Computed values

| Compound | Space group | Case | Method | Remark | Density of states within about 0.2 eV of the Fermi level [states/eV per atom] |
|---|---|---|---|---|---|
| (010) Cu$_3$ZrHf surface | Cmcm, orthorhombic | 12.6 Å thick film | r2SCAN meta-GGA | - | 0.515 |
| (010) V$_3$C surface | Cmcm, orthorhombic | 12.6 Å thick film | HSE06 hybrid DFT | - | 0.436 |
| AlTa$_3$ | - | thin (010)-oriented layer, around 10 Å in thickness, indices relative to the ordered structure's axes | HSE12 | - | 0.540 |
| PtAg | P4/nmm | (110) surface, 7.9 Å film | r2SCAN meta-GGA | doubtful | 0.617 |
| (10$\bar{1}$0) NbTa$_2$ surface | P$\bar{3}$m1, trigonal | 16.1 Å thick film | DFT (PBEsol) | - | 1.399 |
| MoWTa | - | thin (100)-oriented layer, approx. thickness 13 Å, Nb instead of the outermost Mo | HSEsol+SOC | - | 0.542 |
| (001) NbZr$_3$N$_3$ surface | Cmcm, orthorhombic | 6.9 Å thick film | HSE06 hybrid DFT | - | 0.442 |
| (0001) Cu$_2$Ir surface | P$\bar{3}$m1, trigonal | 6.3 Å thick film | WC | - | 0.939 |
| AlAu$_2$Zr | Fm$\bar{3}$m, cubic | - | r2SCAN meta-GGA | doubtful | 0.316 |
| Ta6VFe | I4/mmm | - | r2SCAN meta-GGA | - | 0.957 |
| Rh2CoSe6 | - | (100) film, about 9 Å thick (on the ordered crystal's own axes), with S for the outermost Se | rMS-RPBEl | doubtful: the average over energy may be far from the value at the Fermi level itself, and can even change the other way | 0.711 |
| (001) NiCa$_2$ surface | Cmcm, orthorhombic | 6.0 Å thick film | HSE06 hybrid DFT | - | 0.484 |